Simulation summary

According to DFT-HSE06, N substituting for P (site 1 of 2) in SrV2P4O14 [P-1] (1 in 8) (remark: doubtful: it includes the strain energy of another functional's geometry) has a ΔE$_{sub}$ of 9.95 eV.

According to DFT-HSE06, an As-on-Se substitution (AsSe) (site 1 of 2) in Zn$_{5}$SSe$_{2}$Te$_{2}$ [Cm, No. 8] (on 1 of 6 sublattice sites) (remark: doubtful: it includes the strain energy of another functional's geometry) has a ΔE$_{sub}$ of 2.28 eV.

At the DFT-PBEsol level, a Cu-on-Ni substitution (CuNi) (next to 6 Ir, 2 Ni and 4 Zr) in Zr$_{2}$Ir$_{3}$Ni$_{3}$ [Pmmm, No. 47] (on 1 of 12 sublattice sites) shows a ΔE$_{sub}$ of 0.27 eV.

According to mBEEF, a Sb-on-Mg substitution (SbMg) in cubic Mg$_{2}$Ge (on 1 of 32 sublattice sites) has a ΔE$_{sub}$ of 1.99 eV.

At the rVV10 level, a Rh-on-W substitution (RhW) in 2H-WSe$_{2}$ (on 1 of 8 sublattice sites) shows a ΔE$_{sub}$ of 2.00 eV.

According to TM, a Si-on-B substitution (SiB) (next to 4 N) in B$_{5}$N$_{3}$P$_{2}$ [Imm2, No. 44] (on 1 of 35 sublattice sites) (remark: doubtful: it includes the strain energy of another functional's geometry) has a ΔE$_{sub}$ of 1.38 eV.

At the DFT-r2SCAN level, Sb substituting for Hf in rock-salt HfC [Fm-3m] (1 in 16) shows a ΔE$_{sub}$ of 6.89 eV.

At the DFT-HSE06 level, a Cd-on-B substitution (CdB) in NaBTiO$_{4}$ [I$\bar{4}$, No. 82] (on 1 of 5 sublattice sites) (remark: doubtful: it includes the strain energy of another functional's geometry) shows a ΔE$_{sub}$ of 7.35 eV.

According to DFT (LDA), a Sb-on-As substitution (SbAs) (site 1 of 3) in CuGe$_{3}$As$_{4}$ [Pmn2$_{1}$, No. 31] (on 1 of 16 sublattice sites) (remark: doubtful: it includes the strain energy of another functional's geometry) has a ΔE$_{sub}$ of 0.35 eV.

At the PET-OMat-S (machine-learned potential) level, a Nb-on-Cd substitution (NbCd) in chalcopyrite CdGeAs$_{2}$ [I$\bar{4}$2d, No. 122] (on 1 of 10 sublattice sites) shows a ΔE$_{sub}$ of 1.37 eV.

According to DFT-HSE06, Pt substituting for Ru in VRuCoSi3 [R3m] (1 in 4) has a ΔE$_{sub}$ of -0.65 eV.

At the DFT-PBEsol level, a Te-on-Se substitution (TeSe) (next to 3 Ba and 3 La) in BaLa$_{2}$Se$_{3}$ [P$\bar{3}$m1, No. 164] (on 1 of 12 sublattice sites) shows a ΔE$_{sub}$ of 0.87 eV.

According to DFT-PBEsol, Nb substituting for Zr in Hf2ZrTiN4 [P4/mmm] (1 in 4) has a ΔE$_{sub}$ of 1.30 eV.

At the r²SCAN+rVV10 level, a Ge-on-O substitution (GeO) (next to 1 Zr) in Ruddlesden-Popper Ba$_{2}$ZrO$_{4}$ [I4/mmm, No. 139] (on 1 of 20 sublattice sites) shows a ΔE$_{sub}$ of 8.39 eV.

At the DFT-HSE06 level, Cr substituting for Mo in MoN [P3m1] (1 in 18) (remark: doubtful: it includes the strain energy of another functional's geometry) shows a ΔE$_{sub}$ of -0.61 eV.

According to DFT-r2SCAN, a Bi-on-Pb substitution (BiPb) (site 1 of 5) in Pb$_{5}$Sn$_{2}$S$_{5}$Se$_{2}$ [Cm, No. 8] (on 1 of 15 sublattice sites) has a ΔE$_{sub}$ of 1.26 eV.